Calculated properties

Q: What does PBEsol give for a thin (110)-oriented layer of ordered W0.5Mo0.5Ge2 (ca. 9 Å thick, outermost molybdenum exchanged for vanadium)?
A: The average nearest-neighbor distance is 2.588 Å, the height difference Δz between the highest and lowest atoms is 7.181 Å and the substituent–host nearest-neighbor distance in the film is 2.560 Å.

Task: estimate the SCAN+rVV10 result for NbMoGe4 (C2/m).
Answer: D(E) averaged from about 0.2 eV below to about 0.2 eV above EF 0.298 states/eV per atom

Q: What does HSE12s give for a (11-20) slab of TaTiW (P3m1) (film thickness 11.3 Å) (remark: doubtful: it includes the strain energy of another functional's geometry)?
A: The surface energy is 2.78 J/m2.

Q: What does r2SCAN+D3(BJ) give for a neutral missing sulfur atom (v_S) (next to 1 Ta and 2 Zr) in S8TaZr3 (R-3m) (24-atom host supercell, chemical potentials taken from the elemental phases)?
A: The E_f is 4.09 eV.

Task: estimate the r2SCAN+SOC result for hafnium at the zirconium position (Hf_Zr) in GaPtZr4 (I422) (substituted fraction x = 1/16) (remark: doubtful: it includes the strain energy of another functional's geometry).
Answer: ΔE_sub 0.09 eV

Q: What does HSE06 give for a (100) slab of ordered Mg0.4Zn0.6S (Imm2) (film thickness 5.8 Å)?
A: The theoretical electronic band gap is 3.84 eV.

Task: estimate the HSE06 result for chromium at the vanadium position (Cr_V) (next to 3 S and 3 Se) in Pt2S3Se5V2 (P1) (substituted fraction x = 1/4) (remark: doubtful: it includes the strain energy of another functional's geometry).
Answer: ΔE_sub 1.12 eV

Task: estimate the BLYP result for a (101) slab of NbV5W4 (P4/mmm) (film thickness 12.0 Å).
Answer: work function Φ 3.09 eV

Task: estimate the r2SCAN result for a (101) slab of MgN2Zr (I41/amd) (film thickness 8.0 Å).
Answer: average nearest-neighbor distance 2.108 Å, slab thickness d between the centres of the outermost atoms 6.755 Å and closest atom–atom distance 2.053 Å

Task: estimate the HSE06+D3 result for an atomically thin sheet of Al2MgSe4 (R-3m) (2 monolayers).
Answer: ionization potential (IP) 5.50 eV

Q: What does HSE06 give for CoH6La (R-3m)?
A: The theoretical widest band gap in the vicinity of the Fermi level is 3.141 eV and the theoretical energy of the lowest unoccupied state relative to the highest occupied state is 3.141 eV.

Q: What does MACE-MPA-0 (machine-learned potential) give for Al2AsIn4Sb5 (C2)?
A: The cell volume per atom is 32.6 A^3/atom.

Q: What does HSE06 give for I substituting for Se (site 2 of 3) in Cd2Zn4S3Se3 (Pm) (1 in 6) (remark: doubtful: it includes the strain energy of another functional's geometry)?
A: The ΔE_sub is 2.11 eV.

Task: estimate the MS1 result for Br substituting for O (next to 1 V) in ZrV2O7 (Pa-3) (1 in 28).
Answer: total magnetic moment per cell 0.998 μB and maximum atom-resolved spin moment 0.880 μB

Task: estimate the mBEEF result for a (100) slab of CuAl2-type NiTa2 (I4/mcm) (film thickness 9.2 Å).
Answer: D(E) averaged from about 0.2 eV below to about 0.2 eV above EF 1.065 states/eV per atom

Q: What does LAK give for SSeTe2Zr2 (Cm) (remark: doubtful: it includes the strain energy of another functional's geometry)?
A: The ΔE_mix vs. Pm Zr2SeTe3 and Pm Zr2SeS3 is -1.483 meV atom⁻¹.

Task: estimate the SevenNet-0 (machine-learned potential) result for Pd3Sn4 (R-3m) (remark: without LO-TO splitting).
Answer: highest Γ-point phonon frequency 150 cm-1

Task: estimate the r2SCAN result for Sb substituting for As in BaNbNiAs2 (I-4m2) (1 in 10).
Answer: D(E) averaged from about 0.4 eV below to about 0.4 eV above EF 0.661 states/eV per atom

Task: estimate the HSE03 result for a (100) slab of ordered Hf0.5Ti0.5B2 (I-4m2) (film thickness 8.0 Å).
Answer: theoretical electronic band gap 0.00 eV

Q: What does PBEsol give for nitrogen at the oxygen position (N_O) (site 4 of 7) in Mg4O7Zn3 (Imm2) (doped with 14.3% nitrogen) (remark: doubtful)?
A: The total magnetic moment per cell is 0.333 μB and the maximum atom-resolved spin moment is 0.231 μB.

Q: What does PBEsol give for a thin (100)-oriented layer of S3Sr (ca. 13 Å thick, outermost sulfur exchanged for selenium)?
A: The ionization potential (IP) is 5.31 eV.

Task: estimate the r2SCAN result for MgO6W2 (Pmn21).
Answer: D(E) averaged from about 0.4 eV below to about 0.4 eV above EF 0.334 states/eV per atom

Q: What does MS-B86bl give for a (001) slab of MgZr3 (Pmmn) (film thickness 11.0 Å)?
A: The surface energy is 1.35 J/m2.

Q: What does HSE06 give for BrIPb (P-62m)?
A: The theoretical electronic band gap is 2.58 eV.